Computed values

Au$_2$CuSn (space group Fm$\bar{3}$m, No. 225)
functional: PBEsol
electronic density of states near the Fermi level (within about 0.2 eV): 0.267 states/eV per atom
Fermi velocity averaged over the Fermi surface: 9.239 10⁵ m/s

Ba$_2$CdSeO$_6$ (space group Fm$\bar{3}$m, No. 225)
functional: HSE06
cell volume per atom: 13.6 Å3/atom

C$_6$H$_2$B$_2$Cl$_2$O$_4$ (space group P$\bar{1}$, No. 2), at 1 GPa
functional: LDA
remark: doubtful
m$_e$*: 1.47 m₀

CoRh6Pt (space group P4/mmm)
functional: HSE06
remark: doubtful: it includes the strain energy of another functional's geometry
formation energy from the elements: -0.06 eV atom⁻¹